DFT results

| Formula | Symmetry | Case | Theory | Remark | Result |
|---|---|---|---|---|---|
| the reaction HCHO* → CH2* + O* on Ir(111) precovered with 2.9 CH2CHCH2 per nm² | - | 1.03 nm² cell | r2SCAN+rVV10//rev-vdW-DF2 | the same calculation in rev-vdW-DF2 missed its lab check on clean surfaces' barriers; any barrier to entering the layer is left out | transition-state energy referenced to the vapor-phase reactant -0.22 eV |
| otherwise clean GaP(110) | - | reaction AsH2C(CH3)3(g) + CH3* → AsHC(CH3)3* + CH4(g) (exchange with a surface group; the molecule's H atom bonds to the surface group's C atom, and the rest of the molecule stays on the surface) at a surface Ga atom, H adsorbed on a neighboring P atom, simulation cell of 1.25 nm² | transition-state theory on rev-vdW-DF2//r2SCAN+rVV10 | not checked against measurements | common logarithm of the rate coefficient in s⁻¹ for reaction from the adsorbed state at T = 400 °C 1.0; common logarithm of the rate coefficient in s⁻¹ for reaction from the adsorbed state at T = 550 °C 3.1; common logarithm of the rate coefficient in s⁻¹ for reaction from the adsorbed state at T = 700 °C 4.5 |
| amorphous gallium-zinc oxide (1:2 Ga:Zn) | - | O atom (bonded to 4 Zn; 2.69 Å from the defect) at interstitial H (charge -1; as a hydroxyl; nearest metals Zn at 2.4 Å, Zn at 2.5 Å, Zn at 2.6 Å, Zn at 2.6 Å and Ga at 3.2 Å) | HSE06 on r2SCAN geometries | such values missed their lab check; a learned potential made the glass; metals trap two of the electrons, and in HSE06 such forms are almost never as stable as charge +1; includes a lasting rearrangement of the glass; the sign means little, as η is near 1 | nuclear quadrupole coupling constant C_Q of ¹⁷O -2.91 MHz |
| [As(C6H4O2)2(OH)2]⁻(aq) | - | octahedral, singlet, ligand bound by 4 phenolic O; ligand, in any protonation state: catecholate | ωB97M-V/SMD//B3LYP-D4 with no outer waters | - | IAO partial charge of As 2.06 e; mean intrinsic atomic orbital charge per catecholate ligand -1.07 e; mean q_IAO per OH ligand -0.46 e; q_IAO(most positive H) 0.406 e |
| amorphous In-Zn oxide (In:Zn = 1:2) | - | Zn atom (bonded to 5 O; 3.88 Å from the defect) at an O vacancy (charge 0; the missing O was bonded to 4 Zn; nearest metals Zn at 1.4 Å, Zn at 1.6 Å, Zn at 1.7 Å, Zn at 2.3 Å and Zn at 3.1 Å) | r2SCAN | such values missed their lab check; a learned potential made the glass | ⁶⁷Zn quadrupolar coupling constant C_Q -10.6 MHz; quadrupolar asymmetry 0.83 |
| SiO2(101) (α-cristobalite, 4.9 single silanols/nm²) | - | band of the O-H stretch of hydrogen-bonded OH bonded to Si (the higher in wavenumber of 2 such; one mode per cell) at the reacting site after the step O-SiMe3* + SiH2(NEt2)2 → O-SiH2(NEt2)* + SiMe3(NEt2) (earlier: SiMe3(NMe2) binds at O-H and loses NMe2 as HNMe2), slab model with a cell area of 1.6 nm² | r2SCAN+rVV10 | the product may have lower forms | mean bond length ⟨r⟩ of the stretching bonds 0.975 Å; Cartesian interatomic force constant along the bond 44.0 eV/Å²; d(H···O) 2.06 Å |
| Co substituting for Al at the Σ5 (210)[001] symmetric tilt grain boundary in CsCl-type RuAl | - | 0.84 solute atoms per nm² | PBEsol + Landauer transport | the same calculation in r2SCAN missed its lab check on pure metals' clean boundaries; what a magnetic solute adds depends strongly on the functional; the functionals differ on the solute's moment; may not be converged | spin-up areal resistance 3.55 fΩ m²; specific resistance for spin-down electrons 3.45 fΩ m² |
| hydroxylated bixbyite In2O3(111), with 3.4 bridging OH per nm² | - | surface In atom (bonded to 5 O, and to O of the adsorbate; 1.2 Å below the adsorbate-free surface's top heavy atom; In-O 2.09 to 2.48 Å, In-adsorbate O 2.12 Å) beside intact adsorbed HCOOH, coverage 0.56 per nm² | r2SCAN on r2SCAN+rVV10 geometries | at best metastable, as a reacted form is lower | net Bader charge of the indium atom in the ground state 1.94 e; QTAIM charge of In in the presence of the core hole, including the hole's charge 2.37 e |
| F-terminated amorphous Al2O3 (7.2 F nm⁻²) | - | Cl atom (bonded to Cl) of intact adsorbed Cl2, adsorbed at a surface density of 0.90 × 10¹⁴ per cm² | HSE06 ΔSCF on r2SCAN+rVV10 geometries | its lab check passed, but had no case like this; one small patch, and a learned potential made the glass; the surface is metastable, as it has a lower form; less sure, as electrons probably drifted into a level that the hole pulls down | Cl 2p3/2 core ionization energy (relative to the vacuum level of the surface with no adsorbate, calibrated using one experimental peak) 207.46 eV |
| oxygen interstitial (O_i) in the vicinity of the monolayer MoS2/a-Al2O3 interface | - | a-Al2O3 side, 5.5 Å from interface 1, nearest neighbors 2 Al and 1 O (q = +1), 3 Al (q = -2) | HSE06+D3(BJ) | one site in one model; its depth differs with its charge | integrated spin density in charge state -1 1 Bohr magnetons; d_min of the O atom (bond to Al, q = -1) 1.834 Å; IAO partial charge on O (charge state -1) -0.47 e; largest atomic Hirshfeld spin population, on O, charge state -1 0.79 Bohr magnetons |
| Si0.5Ge0.5(100)-(2×1), with one Cl on each dimer atom | - | etch step H(g) → H (on the site's neighbour Si), with none of the surface's bonds parted (the first reaction of H• near the Si-Si back bond of (*Si)2SiCl2; once the site has reacted with 1 Cl2), near the site: one Si that starts bonded to Si at 2.33, Si at 2.35, Si at 2.35 and Ge at 2.41 Å, 1.22 nm² cell | RPBE//r2SCAN+rVV10 | r2SCAN+rVV10 missed its lab check on barriers; another bond may react more easily; includes the strain of a crowded layer; one random arrangement of the alloy; semilocal DFT tends to lower or remove radicals' barriers; the saddle may be that of another motion | activation energy from the adsorbed state 0.24 eV; energy of the transition state with respect to the infinitely separated reactants 0.31 eV; backward barrier 0.97 eV; E_a,overall (largest value of later-state energy minus earlier-state energy) 0.31 eV |
| gas-phase dissociation ZnMe(NMe2)⁺ → ZnMe + NMe2⁺ (rearranged) | - | - | ωB97M-V//ωB97X-D3(BJ) | not checked against measurements; a structure keeps a stray imaginary mode | energy change on dissociation at 0 K 1.37 eV |
| AlN | - | silicon–vacancy defect pair (Si_Al–V_N), net magnetization 0 μB (q = -2), 1 μB (q = -3) | r2SCAN | one charge is never the lowest (negative U) | mass-weighted displacement ΔQ between charge states -2 and -3 3.68 amu^½ Å; maximum ionic displacement between the -2 and -3 charge states 0.68 Å |
| diamond cubic Si | Fd-3m | Au on Si's site next to interstitial Fe, charge -1, spin 2, about Cs symmetry, nucleus: Si with 4 Si at 2.34 to 2.41 Å and 1 Fe at 2.57 Å, 2.57 Å from the atom with the most spin | HSE06 | the ground state is unsure | N↑ − N↓ in the atom's Voronoi cell 0.026 electrons; integrated s spin density inside the atomic PAW sphere 0.003 electrons; PAW-sphere p spin population of the atom 0.013 electrons; N_d↑ − N_d↓ in the atom's PAW sphere -0.001 electrons |
| solid Cr(C6H6FN)(CO)3 (C6H6FN has SMILES Nc1ccc(F)cc1) | - | molecular solid crystallizing in Pnma with 4 formula units in the primitive cell | r2SCAN+rVV10//rev-vdW-DF2 | the same calculation in rev-vdW-DF2 missed its lab check on differences between like compounds | sublimation energy excluding zero-point and thermal contributions 138.7 kJ mol⁻¹; latent heat of sublimation at 298 K 132.1 kJ mol⁻¹ |
| Ge(100)-2×1 saturated with one SH and one H per dimer (SH groups aligned on one side of the row) | - | band of the Hf-N stretch of N bonded to two C and Hf (mixed with the rock of CH3 bonded to N; symmetric N-C stretch of CH3 bonded to N; 2 modes per cell) at the reacting site after the step S-H* + Hf(NMe2)4 → S-Hf(NMe2)3* + HNMe2, slab model with a cell area of 1.3 nm² | rev-vdW-DF2 | not checked against measurements; the product may have lower forms | infrared intensity per cell for polarization perpendicular to the surface 4.2 km/mol |
| BP (space group F-43m) doped with 6.7×10²⁰ cm⁻³ Ge occupying 1.56% of the B sublattice | - | neutral dopants arranged periodically, fixed undoped r2SCAN cell, without spin-orbit interaction | r2SCAN | the same calculation in HSE06 missed its lab check | theoretical E_g(doped) − E_g(undoped), taken between host-like band edges -0.052 eV |
| amorphous In-Ga-Zn-O (In:Ga:Zn = 2:1:3) | - | O atom (bonded to 2 In and 2 Zn; 3.34 Å from the defect) at an O vacancy holding two H (charge +2; as one H on metal and a hydroxyl; the missing O was bonded to 4 In; nearest metals In at 2.2 Å, In at 2.2 Å, In at 2.5 Å, Zn at 3.0 Å and In at 3.1 Å) | LAK on r2SCAN geometries | such values missed their lab check; a learned potential made the glass; includes a lasting rearrangement of the glass | nuclear quadrupole coupling constant C_Q of ¹⁷O 3.38 MHz |
| gaseous S(NEtMe)2 | - | name: bis(ethylmethylamido)sulfur | PBE0-D3(BJ)//ωB97X-D3(BJ) | not checked against measurements | vertical ionization energy 7.80 eV; adiabatic IE 6.93 eV |
| loss of one Cl atom from adsorbed MoOCl3 to the Mo(110) surface, leaving MoOCl2* and Cl*, at a chlorine precoverage of 8.0 atoms per nm² | - | periodic surface cell of 1.12 square nanometres | harmonic transition-state theory on r2SCAN+rVV10//rev-vdW-DF2 | the same calculation in rev-vdW-DF2 missed its lab check on clean surfaces' barriers; the barrier may be too high, as the path starts above the reactants' lowest state; may be too fast, as any rise to the separated fragments isn't counted | log10 of the probability of reaction per impinging gas molecule at 300 °C, provided the layer does not block it -6.1 |
| wurtzite CdS | - | potassium interstitial | r2SCAN+rVV10 | - | Bader charge of the K atom in charge state +1 0.72 e |
| monoclinic HfO2 | - | indium–nitrogen defect pair (In_Hf–N_O), charge -1, spin 1/2, on the O site with 3 Hf at a mean 2.08 Å, about C1 symmetry, nucleus: O with 3 Hf at 2.04 to 2.15 Å, 2.77 Å from the atom with the most spin | r2SCAN on HSE06 geometries | this charge is never the stable one | ¹⁷O quadrupolar coupling constant C_Q 0.84 MHz; N↑ − N↓ in the atom's Voronoi cell 0.038 electrons |
| monoclinic ZrO2 | #14 | lanthanum–yttrium defect pair (La_Zr–Y_Zr), charge 0, atom: Y with 7 O at 2.13 to 2.47 Å, part of the defect | r2SCAN | - | net Bader charge on Y in the ground state 2.21 e |
| hydrogen interstitial (H_i) in amorphous In-Si oxide with In:Si = 5:1 | - | charge +1, H bonded to an O whose In neighbours lie at 2.12 and 2.17 Å, next O at 1.77 Å from the H | r2SCAN | a learned potential made the glass; this method's wavenumbers just missed their lab check | harmonic O–H stretch wavenumber 3283 1/cm; oxygen–hydrogen bond length 0.987 Å; Bader charge of H 0.60 e |